First-principles data

compound	case	method	remark	Ge 3d5/2 core-electron binding energy (CEBE) relative to vacuum after calibration to a single measured line [eV]	Ge 3d5/2 relative binding energy (substrate line set to zero) [eV]	Ge 3d5/2 BE shift from the substrate line (initial-state part only) [eV]	final-state contribution to the Ge 3d5/2 core-level shift relative to the substrate peak [eV]
Ge(100)-(2×1):H,SH with one of each on every dimer and all SH along the same edge of the row	surface Ge atom (bonded to H and 3 Ge; 2.1 Å below the surface's top heavy atom; one of 4 alike)	r²SCAN ΔSCF on r²SCAN+rVV10 geometries	its lab check passed, but had no case like this; a 3p hole stands in for the 3d one	34.26	0.10	-0.06	0.16